Computed values

compound, case, functional, remark, out-of-plane IR intensity per cell [km/mol]
"hydroxylated α-cristobalite SiO2(101) (single silanols, 4.9 OH/nm²)", "band of the Si-O stretch of OH bonded to Si (mixed with the bend of OH bonded to Si; motion of the slab's own bonds; 5 modes per cell) at the reacting site before the step O-H* + InMe3 → O-InMe2* + CH4, cell covering 1.6 square nanometres", DFT (PBEsol), not checked against measurements, 300